Computed values

YPu2 [P6/mmm] was studied in DFT (r2SCAN), where its formation enthalpy equals -0.01 eV atom⁻¹.
Ca$_{2}$N$_{8}$Si$_{5}$ [P2$_{1}$, #4] was studied in r2SCAN+U ΔSCF, scaled to measurement, where its predicted lowest Ce³⁺ 4f → 5d excitation energy equals 2.77 eV.
the (112) Pd$_{2}$Sc surface [I4/mmm, #139] was studied in DFT (r2SCAN), where its E$_{vac}$ − E$_{F}$ equals 3.81 eV.
columbite-type zinc metavanadate was studied in DFT (r2SCAN), where its modulus of elasticity in shear equals 61 GPa and its modulus of elasticity in tension equals 163 GPa.